Calculations on monoclinic yttrium hafnate (Y2Hf2O7) (C2/m) with DFT-r2SCAN yield an atomic volume of 16.1 Å3/atom.